DFT results

Compound & Case & Method & Remark & Result \\
\hline
bare Ru(0001) & reaction benzotriazole → C6H5N3* (with its ring open), 1.01 nm² cell & RPBE//r²SCAN+rVV10 & not checked against measurements & energy change from isolated reactants to adsorbed products, surface annealed -1.43 eV \\
SiH3SiH2(ads) → SiH3(ads) + SiH2(ads) on Si-terminated t-MoSi2(112) & - & RPBE//rev-vdW-DF2 & not checked against measurements & reaction energy for separately adsorbed reactants and products -0.38 eV \\
CCCC_ad → 2 C2_ad on Mo(110) & - & r²SCAN+rVV10//rev-vdW-DF2 & not checked against measurements & reaction energy for separately adsorbed reactants and products -1.02 eV \\
elementary step CH2CF2* + * → CHCF2* + H* on Ir(111) & - & RPBE//rev-vdW-DF2 & not checked against measurements & reaction energy for separately adsorbed reactants and products -0.05 eV \\
adsorbed NbF5 + adsorbed H → adsorbed NbF4 + adsorbed HF on Si-terminated NbSi2(10-12) & - & rev-vdW-DF2 & this method puts whole depositions too far uphill & reaction energy for separately adsorbed reactants and products 0.79 eV \\
the reaction AlH3* + CoCl2* → AlH3Cl* + CoCl* on Al/Co-terminated CoAl(110) & - & rev-vdW-DF2 & this method puts whole depositions too far uphill; the program warned about an electronic state & reaction energy for separately adsorbed reactants and products -0.36 eV \\
CNH2_ad → CNH_ad + H_ad on PtSi (011) (Si-terminated, axes b < a < c) & - & RPBE//rev-vdW-DF2 & not checked against measurements; the surface itself rearranges & reaction energy for separately adsorbed reactants and products -0.08 eV \\
glassy HfO2 & reaction Hf-O + HF → Hf-F + H-O of one molecule with one Hf-O bond, for a single typical 2.25 Å bond, target Hf 7-fold coordinated by O, leaving O 4-fold by Hf at 94°, 102° and 125° to the bond & rev-vdW-DF2 on r²SCAN+rVV10 geometries & the same calculation in r2SCAN+rVV10 missed its lab check on reaction energies; a learned potential made the glass; other bonds change too; the search is unsure in glasses with a metal; the molecule splits at another bond first & overall reaction energy from the free gas molecule and guest-free glass to the product (negative if downhill) 0.10 eV \\